the reaction 2 Ni(Me-amd)2(g) + 3 SiH2I2(g) → Ni2Si(s) + 2 SiI3N(C(CH3)(NCH3))(CH3)(g) + 2 HMe-amd(g) + 2 H2(g), HMe-amd: N,N'-dimethylacetamidine, Me-amd: N,N'-dimethylacetamidinate by ωB97M-V with measured sublimation enthalpies and rev-vdW-DF2's formation energy of the solid (remark: this method missed its lab check) -> reaction enthalpy at 298 K -6.44 eV
α-cristobalite SiO2(101) surface with 4.9 single silanol groups per nm², band of the Si-O stretch of OH bonded to Hf and Si (one mode per cell) at the reacting site after the step O-HfCl3* + H2Se → O-HfCl2(SeH)* + HCl (earlier: HfCl4 binds at O-H and loses Cl as HCl), 1.6 nm² cell by rev-vdW-DF2 (remark: not checked against measurements; the product may have lower forms) -> out-of-plane IR intensity per cell 50 km/mol
nitrogen vacancy (V_N) in the vicinity of the Al2SiO5/GaN(0001) interface, 4.1 Å into the GaN from interface 1, the Ga face, (0001), of GaN against Al2SiO5, at a site bonded to 4 Ga by HSE06 (remark: one site in one model) -> total spin moment in charge state +3 0.00 μ_B, R_min(Ga-Ga) across the vacancy (charge +3) 3.83 Å
cleavage of the Ga–P bond by HF in water for the Ga(OH)2(H2O)-PH2 cluster model of GaP, 1 further explicit water, etchant at 1 mol/L, a path on which the metal first binds the new group by ωB97M-V/C-PCM//B3LYP-D4 (remark: this method missed its lab check; includes the metal's uptake of water; the metal may hold too few waters) -> Gibbs free energy of the second intermediate (bond intact, new non-water ligand on the metal) relative to the separated reactants at 25 °C -22.1 kJ mol⁻¹, G_rel of the product complex (25 °C, reference: infinitely separated reactants) -22.5 kJ mol⁻¹
monoclinic ZrO2, Mn_Zr, charge 0, spin 3/2, about C1 symmetry, nucleus: Mn with 6 O at 1.84 to 2.16 Å, part of the defect and with the most spin by PBEsol on HSE06 geometries -> spin density integrated over the atom's Voronoi cell 2.791 electrons
Ta(110) (clean surface), ordered monolayer of the sulfonic acid C12H26O3S (R-SO3H → RSO3* + ½ H2, R = dodecyl) by BEEF-vdW on rev-vdW-DF2 geometries (remark: this kind of calculation missed its lab check) -> surface coverage that minimizes the energy per molecule (out of 3.72, 4.35 and 5.21) 4.35 molecules/nm²
Mg-Hf co-doped wurtzite Al0.75Sc0.25N with 2.08% Mg and 2.08% Hf on the cation sites, stress-free, one quasi-random Al34Sc12HfMgN48 cell, uniform polarization reversal through the layered hexagonal structure by r2SCAN+rVV10 (remark: not checked against measurements) -> polarization switching barrier 107.2 meV per formula unit, relative energy of the reversed state (initial state = 0, dopants not redistributed) 7.0 meV per formula unit, spontaneous polarization P_s (half the switched charge along c) 114.9 μC/cm2
wurtzite ZnO(10-10) face after fluorination to 11.9 F atoms per nm², S atom (bonded to H and C, and to Zn of the surface) of intact adsorbed EtSH, coverage 0.75 per nm² by r2SCAN+rVV10 (remark: the surface is metastable, as it has a lower form; a bond of the surface opens) -> S-H bond distance 1.35 Å, S-C bond distance 1.84 Å, S–Zn bond length to the surface 2.33 Å, vertical position with respect to the top non-H surface atom prior to adsorption 1.8 Å
gas-phase conversion of BBr3 to BBr2SCH3 via protonolysis by CH3SH with release of HBr by transition-state theory with Eckart tunneling on PBE0-D3(BJ)//ωB97X-D3(BJ) (remark: the same calculation in ωB97M-V missed its lab check on rates) -> log₁₀ of the second-order rate constant (cm³ molecule⁻¹ s⁻¹) in the infinite-pressure limit at 100 °C -17.8, log₁₀ of the second-order rate constant (cm³ molecule⁻¹ s⁻¹) in the infinite-pressure limit at 200 °C -17.1, log₁₀ of the second-order rate constant (cm³ molecule⁻¹ s⁻¹) in the infinite-pressure limit at 300 °C -16.6, log₁₀ of the second-order rate constant (cm³ molecule⁻¹ s⁻¹) in the infinite-pressure limit at 400 °C -16.1
bare (111)-oriented Ir, band of the rock of GeH3 bonded to Ir (mixed with the bend of IrH bonded to 9 Ir; 2 modes per cell) at the reacting site after the step GeH4 → GeH3* + H*, 1.0 nm² cell by r2SCAN+rVV10 (remark: not checked against measurements; the product may have lower forms) -> out-of-plane IR intensity per cell 0.0 km/mol
Mg3CdTe4 [P-43m], interstitial Si, an ordered alloy by r2SCAN+rVV10 with HSE06 band edges (remark: a lower state may be missing; spin-orbit coupling matters here, and is left out; a charge may not be stable; the host's gap may be too narrow) -> transition level ε(-1/-2) measured from the VBM 2.73 eV, transition level ε(-1/-2) measured down from the CBM 0.02 eV
alpha-Al2O3, Ni_i, net spin 1 μB at charge -1 and 0 μB at charge -2 by HSE06 (remark: one charge is never the lowest (negative U); one vibration describes it poorly; from an extrapolated curve; such barriers missed their lab check, and real ones can be far lower) -> Marcus barrier for electron capture in charge state -1 0.05 eV